DFT results

Within r2SCAN+rVV10, Y8IrS3 (space group P63mc) is found to have a theoretical energy gap including spin-orbit interaction of 0.00 eV.
Within r2SCAN meta-GGA, La₂Cu₂Si₃ (space group Cmcm, #63) is found to have a La 5d PDOS per atom integrated over occupied states of 2.4, a normalized first moment of the occupied La 5d projected density of states about EF of -2.75 eV, a La 4f PDOS per atom integrated over occupied states of 0.2, a normalized first moment of the occupied La 4f projected density of states about EF of -2.08 eV, a Cu 3d PDOS per atom integrated over occupied states of 9.7 and a normalized first moment of the occupied Cu 3d projected density of states about EF of -3.27 eV.
SrAgScF6 (space group P-31c) was studied in r2SCAN meta-GGA, where its C11 equals 88.8 GPa, its C12 equals 62.7 GPa, its C13 equals 48.9 GPa, its C33 equals 52.6 GPa, its C44 equals 31.1 GPa and its C15 equals 4.5 GPa.
Within r2SCAN+U, ordered Sr₀.₅Ca₁.₅MnO₄ (space group P4mm, #99) is found to have an energy above the convex hull of 14 meV atom⁻¹ and a crystal density of 4.47 g/cc.
Cs₂HfBi₂ (space group Ibam, #72) was studied in r2SCAN+rVV10, where its hole effective mass along the c axis equals 0.15 m_e, its hole effective mass along the b axis equals 0.93 m_e and its hole effective mass along a equals 2.7 m_e.
Within r2SCAN meta-GGA, TaNb₄In (space group C2/m, #12) is found to have a Fermi-level density of states g(EF) in the presence of SOC of 0.93 per eV per atom.
Within r2SCAN + spin-orbit coupling, C₁₈H₁₈ClNO (space group P1̄, #2) is found to have a spin splitting of the valence band of 0.00 meV, a spin-splitting parameter α of the valence band of 0.00 eV Å, a spin splitting of the conduction band of 0.00 meV and a linear spin-splitting coefficient of the conduction band of 0.00 eV Å.
Within r2SCAN meta-GGA, V₂MoCr₃ (space group Cmmm, #65) is found to have a free-carrier plasma frequency of 5.53 eV, a Fermi-surface rms average of vF of 4.60 ×10⁵ m/s, a product of resistivity and mean free path of 8.39 ×10⁻¹⁶ Ω m², an ωp,min of 4.96 eV, a maximum Drude plasma frequency of 6.15 eV and a product of resistivity and electron mean free path along the most favourable axis of 6.86 ×10⁻¹⁶ Ω m².
CoInAs (space group Pmn21) was studied in r2SCAN meta-GGA, where its normalized first moment of the occupied As 4s projected density of states about EF equals -11.39 eV, its As 4p PDOS per atom integrated over occupied states equals 3.4 and its normalized first moment of the occupied As 4p projected density of states about EF equals -3.78 eV.
TlIn2SnBr5 (space group Cmc21) was studied in r2SCAN+rVV10, where its Sn 5s PDOS per atom integrated over occupied states equals 2.0, its occupied Sn 5s band center relative to the valence band maximum equals -5.37 eV, its Sn 5p PDOS per atom integrated over occupied states equals 1.4, its Br 4p PDOS per atom integrated over occupied states equals 5.3 and its occupied Br 4p band center relative to the valence band maximum equals -2.63 eV.
NiPtRhO₆ (space group P3̄1c, #163) was studied in HSE06 hybrid DFT, where its theoretical band gap in one spin channel equals 3.77 eV.
Within r2SCAN meta-GGA, VRh₂Cu (space group Pmmn, #59) (remark: metallic, and in good metals electrons carry most of the heat) is found to have a bulk/shear modulus ratio of 5.12, a longitudinal wave speed cL of 5.47 km/s, a shear wave velocity of 2.15 km/s, an average sound speed v_avg of 2.44 km/s, a Debye temperature of 310 K and a theoretical minimum κL of 0.99 W m-1 K-1.
Within r2SCAN meta-GGA, CaPdP (space group I4₁md, #109) is found to have a bulk modulus of 92 GPa.
CaYS₂ (space group P4/mmm, #123) was studied in r2SCAN meta-GGA, where its free-carrier plasma frequency equals 4.92 eV, its Fermi-surface rms average of vF equals 8.57 ×10⁵ m/s, its product of resistivity and mean free path equals 17.7 ×10⁻¹⁶ Ω m², its ωp,min equals 4.74 eV, its maximum Drude plasma frequency equals 5.01 eV and its product of resistivity and electron mean free path along the most favourable axis equals 17.2 ×10⁻¹⁶ Ω m².
Within r2SCAN meta-GGA, RbNbO₃ (space group P4mm, #99) is found to have an electric field gradient Vzz at Rb of -0.74 ×10²¹ V/m², a quadrupole asymmetry parameter for rubidium of 0.00, a magnitude of e²qQ/h at the Rb site of 2.37 MHz, a highest Rb NQR frequency of 1.19 MHz, an electric field gradient Vzz at Nb of 14.2 ×10²¹ V/m² and a quadrupole asymmetry parameter for niobium of 0.00.
Within r2SCAN meta-GGA, MgRh₂In (space group Fm3̄m, #225) is found to have a mean atomic volume of 15.6 Å³ per atom.
Within r2SCAN+rVV10, Ba2N2Te (space group C2/c) is found to have a net magnetic moment μ of 0.00 μB per atom.
CsRbFeCl₄ (space group P1̄, #2) was studied in r2SCAN+U+rVV10, where its hole effective mass along a equals 10 m_e.
Within r2SCAN meta-GGA, ScHf₃Si₄ (space group Pm, #6) is found to have a resistivity × MFP, worst axis of 29.0 ×10⁻¹⁶ Ω m².
C₂₀H₁₅NO (space group P1̄, #2) was studied in r2SCAN+rVV10, where its ⟨V_Bader⟩(C) equals 10.2 Å^3, its ⟨V_Bader⟩(H) equals 6.5 Å^3, its ⟨V_Bader⟩(O) equals 17.8 Å^3 and its ⟨V_Bader⟩(N) equals 10.4 Å^3.
Within r2SCAN+U, Li₄MnFeO₆ (space group C2, #5) is found to have a me* (DOS) of 5.5 m_e, an effective DOS Nc (T = 300 K) of 3.2e+20 per cm³, an energy of the next same-spin conduction band above the lowest conduction band of 1.19 eV, a valence-band hole effective mass of 3.1 m_e, a hole DOS effective mass of 5.6 m_e and a valence band effective density of states Nv at room temperature of 3.3e+20 per cm³.
TmAuGe (space group P6₃mc, #186) was studied in r2SCAN meta-GGA, where its ⟨V_Bader⟩(Tm) equals 15.2 Å^3, its ⟨V_Bader⟩(Au) equals 25.0 Å^3 and its ⟨V_Bader⟩(Ge) equals 20.1 Å^3.
Fe₂NiAl₄ (space group I4/mmm, #139) was studied in r2SCAN meta-GGA, where its shear elastic modulus equals 82.3 GPa, its modulus of elasticity in tension equals 202 GPa, its lateral contraction ratio ν equals 0.23, its crystal density equals 4.88 g/cc, its bulk modulus of elasticity equals 124 GPa and its A^U equals 0.55.
C₁₂H₁₁NO₄ (space group P1̄, #2) was studied in r2SCAN+rVV10, where its ⟨V_Bader⟩(C) equals 8.8 Å^3, its ⟨V_Bader⟩(H) equals 6.4 Å^3, its ⟨V_Bader⟩(O) equals 16.6 Å^3 and its ⟨V_Bader⟩(N) equals 10.9 Å^3.